Formula, Space group, System, Theory, Computed band gap Eg [eV]
In2HfN3, "Immm, no. 71", -, PBEsol, 0.00
Zn5S2Se2Te(100) slab, "I-4m2, no. 119", thickness t = 8.1 Å, HSE06, 2.45